band alignment (HSE06, as a correction to r2SCAN) gives the Ca2MgWO6 (010) surface [P21/c] (against: GaN) (remark: about 0.4 eV more on a face of like energy) a limiting barrier from GaN by HSE06 at the most stable face of 0.07 eV.
band alignment (HSE06, as a correction to r2SCAN) gives the (001) surface of Ca2GaTaO6 [P21/c] (against: GaN) (remark: from the mean of two faces 2.0 eV apart; about 1.2 eV more on a face of like energy) a limiting barrier from GaN by HSE06 at the most stable face of 0.28 eV.